Calculated properties

We ran ωB97M-V//ωB97X-D3(BJ) on the post-reaction complex for the gas-phase silyl transfer HfF4 + SiHCl3 → Hf(SiCl3)F3 + HF (spin-zero state) (remark: not checked against measurements) and found that its enthalpy at 298 K with respect to the infinitely separated reactants is 151.9 kJ/mol.
When the reactant-side complex (gas-phase ligand exchange, RhF6 + BCl3 → RhClF5 + BCl2F) (spin multiplicity 4) is calculated with PW6B95-D3(BJ)//ωB97X-D3(BJ) (remark: not checked against measurements), the enthalpy at 298 K with respect to the infinitely separated reactants is -112.0 kJ/mol.